| Crystal | Space group | System | Functional | Computed largest Eg near the Fermi energy [eV] | Computed occupied-unoccupied gap [eV] |
|---|---|---|---|---|---|
| tetragonal AgCuAsO4 | I-4, #82 | lead-on-silver substitution, 1 in 4 | AM05 | 1.026 | 0.000 |